First-principles data

Crystal & Symmetry & Theory & Result \\
\hline
Ca2Sc4P3O2 & I4/mmm & DFT-r2SCAN & absorption of a small sphere in water (400 to 700 nm) 11 μm²/μm³; absorption of a small sphere in water (700 to 1350 nm) 12 μm²/μm³ \\
ZnB9N & R-3m, No. 166 & DFT-r2SCAN & volume 7.8 Å³ per atom \\
C13H9ClO4 & P21 & DFT-HSE06 & computed band gap 2.83 eV \\
Yb2Ge & Pnma & DFT-r2SCAN & field gradient Vzz (Ge) 1.61 ×10²¹ V/m²; field gradient's asymmetry (Ge) 0.51; quadrupole coupling size (Ge) 7.61 MHz; highest NQR line (Ge) 1.24 MHz \\
Mg3CuGa3Ge2 & P-62m, No. 189 & DFT-r2SCAN & states at the Fermi level per eV per atom of its element (Cu 3d) 0.086; states at the Fermi level per eV per atom of its element (Ga 4s) 0.10; states at the Fermi level per eV per atom of its element (Ga 4p) 0.21; states at the Fermi level per eV per atom of its element (Ge 4s) 0.027; states at the Fermi level per eV per atom of its element (Ge 4p) 0.33 \\
CaAg4Al4 & I4/m, No. 87 & DFT-r2SCAN & reflectance (450 nm) 59 %; reflectance (550 nm) 64 %; reflectance (633 nm) 62 %; reflectance (650 nm) 62 % \\
NaSr3TaS6 & R-3c, No. 167 & r2SCAN with spin–orbit coupling & valence spin splitting 0.00 meV; valence spin splitting coefficient α 0.00 eV Å; conduction spin splitting 0.00 meV; conduction spin splitting coefficient α 0.00 eV Å \\
Y3Fe & Cmcm & DFT-r2SCAN & volume 27.3 Å³ per atom \\